Computed values

| formula | case | functional | remark | ε(+1/0) − E_VBM of bixbyite In2O3 [eV] | ε(0/-1) − E_VBM of bixbyite In2O3 [eV] |
|---|---|---|---|---|---|
| near-interfacial C-on-O defect (H added) in Al2O3 (amorphous) on In2O3(001) (bixbyite) | depth in a-Al2O3 = 0.4 Å, relative to interface 1 | TASK | one site in one model; a metastable level in HSE06; the same calculation in HSE06 missed its lab check | 0.96 | 1.73 |